Simulation summary

With PBEsol on HSE06 geometries, we obtain for Mg incorporated on the Hf sublattice complexed with Y incorporated on the Hf sublattice (Mg_Hf–Y_Hf) in monoclinic hafnium(IV) oxide [P2_1/c] (charge 0, spin 1/2, about C1 symmetry, nucleus: O with 1 O at 1.32 Å, 1 Hf at 2.29 Å and 1 Mg at 2.30 Å, with the most spin) (remark: the sign means little, as η is near 1) a ¹⁷O CQ of 13.4 MHz.
Calculations on the reaction NH3(g) → NH2* + H* (dissociative adsorption; NH2 goes to the In atom and H to the N atom) at two bonded surface atoms (bare In and bare N) on adsorbate-free InN(11-20) (1.40 nm² cell) with ωB97M-V//r2SCAN+rVV10 (remark: r2SCAN+rVV10 missed its lab check on barriers) yield an activation energy with respect to the adsorbed reactant of 1.30 eV, an ETS − E(separated reactants) of -0.27 eV and an Ea,rev of 1.21 eV.
Calculations on the gas-phase ligand exchange Cu(iPr-amd) + Al(N(CH3)2)3 → Cu(N(CH3)2) + Al(N(CH3)2)2(iPr-amd) (iPr-amd: N,N'-diisopropylacetamidinate) with ωB97X-D3(BJ) yield a r(Cu–N) of the reacting bond in the first reactant of 2.02 Å, a Cu-N Mayer BO (reacting bond, reactant 1) of 0.97, a Hirshfeld partial charge on the Cu atom of the first reactant of 0.36 e, an internuclear distance of the reacting Al–N bond in the second reactant of 1.78 Å, a MBO(Al–N) for the reacting bond in the second reactant of 1.11 and a net atomic charge of Al in the second reactant from Hirshfeld analysis of 0.58 e.
With r2SCAN, we obtain for C incorporated on the As sublattice (C_As) in aluminium arsenide (AlAs) (charge -1, Td symmetry, local vibrational mode: the 4th highest of 4, mostly of atoms other than the defect's C, 3-fold degenerate, in a phonon gap) a mode kinetic energy fraction on the 2nd-largest contributor of 5 nearby As atoms of 0.03, a fractional contribution of a nearby arsenic atom to the kinetic energy of the mode (3rd highest of 5 such contributions) of 0.03, a fractional contribution of a nearby arsenic atom to the kinetic energy of the mode (4th highest of 5 such contributions) of 0.03 and a fractional contribution of a nearby arsenic atom to the kinetic energy of the mode (5th highest of 5 such contributions) of 0.02.
With RPBE on r2SCAN+rVV10 geometries, we obtain for a shorted MIM capacitor with a wurtzite GaN(0001) layer and SrVO3(001) electrodes (SrO termination) (8 cation planes thick, cubic perovskite SrVO3 strained to fit the film, abrupt single-domain model) (remark: the same calculation in HSE06 missed its lab check; an electrode reconstructed; sensitive to spin; carriers spilled into the film in r2SCAN+rVV10, so barriers and fields reflect a pinned band edge, not the interface; in GaN, electron barriers came out too high and hole barriers too low) an electron barrier height for polarization directed away from the interface of 2.30 eV, a φBn at the interface where P points from the film into the electrode of -0.50 eV, a hole injection barrier at the electrode from which the polarization points away of -0.30 eV and a hole Schottky barrier height with polarization pointing toward the interface of 2.50 eV.
With optB86b-vdW on r2SCAN geometries, we obtain for Pd incorporated on the Al sublattice (Pd_Al) in Ru2Al3 [I4/mmm] (the lowest of the inequivalent sites) (remark: not checked against measurements) a solution energy of Pd relative to bulk Pd and bulk Al of 1.53 eV.
With r2SCAN, we obtain for an O atom (bonded to 2 In and 2 Zn; 3.23 Å from the defect) at an O vacancy holding one H (charge -1; as H on metal; the missing O was bonded to 2 In, 1 Ga and 1 Zn; nearest metals Ga at 1.6 Å, In at 2.1 Å, In at 2.2 Å, Zn at 2.9 Å and Zn at 3.0 Å) in amorphous mixed oxide of indium, gallium and zinc in the atomic proportions 3:2:1 (remark: not checked against measurements; a learned potential made the glass; it may ionize in a larger cell; metals trap two of the electrons, and in HSE06 such forms are almost never as stable as charge +1; without the cell's charged background, about 0.2 eV higher per unit of positive charge; with the core hole its sign may differ) an O 1s XPS binding energy shift (initial-state approximation) referenced to the mean of all O sites in the defect-free film of -0.37 eV and an initial-state ΔBE(O 1s) vs. the same atom without the defect of -0.06 eV.
Calculations on scandium trialuminide (Al3Sc) [Pm-3m] (L12 structure, in biaxial tension in (100), equal strains in the plane, free along its normal) with r2SCAN (remark: past the first instability in r2SCAN) yield an interatomic distance of the most elongated Al-Sc neighbor pair at 10% applied biaxial strain of 3.176 Å, an interatomic distance of the most elongated Al-Sc neighbor pair at 10.5% applied biaxial strain of 3.190 Å, an interatomic distance of the most elongated Al-Sc neighbor pair at 11% applied biaxial strain of 3.205 Å and an interatomic distance of the most elongated Al-Sc neighbor pair at 12% applied biaxial strain of 3.233 Å.